Computed values

a germanium monovacancy near the interface of GeO₂ with the (001) face of germanium (depth 5.1 Å in Ge (interface 1), site coordinated by 4 Ge) was studied in DFT-HSE06 (remark: one site in one model; this method missed its lab check), where its a_iso (73Ge, atom with the most spin, q = -1) equals -122.7 MHz.